[r2SCAN meta-GGA] La3In2Ge [P-3m1]: real relative permittivity (n² − k²) at 633 nm = -5.8, ε2 at 633 nm = 23
[r2SCAN meta-GGA] orthorhombic Sc5Ru6Sn [Cmmm, no. 65]: density of states at the Fermi level with spin-orbit coupling = 0.75 per eV per atom
[r2SCAN meta-GGA] hexagonal ZrNb4S8 [P63/mmc, no. 194]: average net Bader charge per Zr atom = 2.11 e, average net Bader charge per Nb atom = 1.51 e, average net Bader charge per S atom = -1.02 e
[r2SCAN meta-GGA] rhombohedral Li3CrPu3S8 [R-3m, no. 166]: mean atoms-in-molecules (AIM) basin volume for Li = 3.9 Å^3, mean atoms-in-molecules (AIM) basin volume for Cr = 10.1 Å^3, mean atoms-in-molecules (AIM) basin volume for Pu = 19.7 Å^3, mean atoms-in-molecules (AIM) basin volume for S = 29.8 Å^3